Simulation summary

According to HSE06 on r²SCAN geometries, Ti on Si's site at the perfect screw dislocation in Si [Fd-3m] (Burgers vector 1/2⟨110⟩, line along ⟨110⟩, core structure: glide set, reconstructed with a double period, one defect per 15.4 Å of line) (remark: the same calculation in r2SCAN missed its lab check) has a binding energy to the dislocation (positive if they attract, charge 0) of 1.33 eV and a binding energy to the dislocation (positive if they attract, charge -1) of 1.45 eV. At the HSE06 on r²SCAN geometries level, Cr on Ga's site at the perfect screw dislocation in GaAs [F-43m] (Burgers vector 1/2⟨110⟩, line along ⟨110⟩, core structure: glide set, reconstructed with a double period, one defect per 16.0 Å of line) (remark: the same calculation in r2SCAN missed its lab check in Si) shows a binding energy to the dislocation (positive if they attract, Fermi level 0.17 eV above the valence band) of 0.92 eV and a binding energy to the dislocation (positive if they attract, Fermi level 1.16 eV above the valence band) of 1.15 eV. According to DFT-r2SCAN, Ti substituting for Si at the Si-core Lomer edge dislocation in silicon carbide [F-43m] (Burgers vector 1/2⟨110⟩, line along ⟨110⟩, glide plane (001), core structure: 5/7 ring, one defect per 12.3 Å of line) (remark: this method missed its lab check in Si; the crystal between the cell's cores is strongly sheared) has a binding energy to the dislocation (positive if they attract, charge 0) of 1.27 eV. At the HSE06 on r²SCAN geometries level, interstitial hydrogen at the 90° Shockley partial with an arsenic core in aluminum arsenide [F-43m] (Burgers vector 1/6⟨112⟩, line along ⟨110⟩, glide plane (111), core structure: glide set, with the double-period reconstruction, one defect per 16.1 Å of line) (remark: the same calculation in r2SCAN missed its lab check in Si; includes the potential of a charged line, which depends on the cell) shows a binding energy to the dislocation (positive if they attract, Fermi level 0.77 eV above the valence band) of 0.74 eV and a binding energy to the dislocation (positive if they attract, Fermi level 1.45 eV above the valence band) of 1.40 eV. At the dielectric-dependent r²SCAN hybrid on r²SCAN geometries level, As_P at the P core of the 30° Shockley partial dislocation in indium phosphide [F-43m] (Burgers vector 1/6⟨112⟩, line along ⟨110⟩, glide plane (111), core structure: glide set, with its core atoms paired along the line, one defect per 16.7 Å of line) (remark: the same calculation in r2SCAN missed its lab check in Si) shows a binding energy to the dislocation (positive if they attract, charge 0) of 0.09 eV. According to DFT-r2SCAN, interstitial oxygen at the 30° Shockley partial with an arsenic core in boron arsenide [F-43m] (Burgers vector 1/6⟨112⟩, line along ⟨110⟩, glide plane (111), core structure: glide set, with its core atoms paired along the line, one defect per 13.5 Å of line) (remark: this method missed its lab check in Si) has a binding energy to the dislocation (positive if they attract, Fermi level 0.11 eV above the valence band) of 1.77 eV and a binding energy to the dislocation (positive if they attract, Fermi level 0.7 eV above the valence band) of 1.77 eV. According to DFT-r2SCAN, 90° Shockley partial dislocation with an He interstitial in germanium [Fd-3m] (Burgers vector 1/6⟨112⟩, line along ⟨110⟩, glide plane (111), core structure: glide set, with the single-period reconstruction, one defect per 16.1 Å of line) (remark: this method missed its lab check in Si; the clean core has a lower form, which was corrected for) has a binding energy to the dislocation (positive if they attract, Fermi level 0.02 eV above the valence band) of 0.32 eV and a binding energy to the dislocation (positive if they attract, Fermi level 0.25 eV above the valence band) of 0.32 eV. According to RPBE on PBEsol geometries, O on an interstitial site at the 90° (edge) 1/2⟨111⟩ dislocation in niobium [Im-3m] (1/2⟨111⟩(110) slip system, dislocation line along ⟨112⟩, one defect every 8.0 Å along the dislocation) (remark: the same calculation in r2SCAN missed its lab check in other metals) has a binding energy to the dislocation (positive if they attract) of 0.22 eV.